First-principles data

crystal	symmetry	case	functional	electron affinity [eV]
(100)-oriented monoclinic Sc2In3GaN6 surface	C2/m	4.8 Å film	HISS+SOC	3.9
(010)-oriented monoclinic KCl2 surface	C2/m	4.3 Å film	HSE06	2.9